[ωB97M-V//ωB97X-D3(BJ)] gas-phase dissociative ionization e⁻ + TiCp(OH)2 → Ti(OH)2 + Cp⁺ + 2 e⁻ (remark: not checked against measurements): thermochemical threshold energy at 0 K = 12.32 eV
[transition-state theory on ωB97M-V//r2SCAN+rVV10] amorphous Al2O3 with 7.2×10¹⁴ OH/cm², reaction O-H* + GaMe3 → O-GaMe2* + CH4 (GaMe3 = trimethylgallium), supercell area 1.11 nm², p_gas = 10 Pa (remark: r2SCAN+rVV10 missed its lab check on sticking probabilities; includes a surface proton's move; one patch of a glass that a learned potential made; the slab has a lower form): Arrhenius activation energy of the reaction from the adsorbed state (250 °C) = 0.49 eV, log10 of the rate constant of the reaction from the adsorbed state in s⁻¹ (250 °C) = 8.2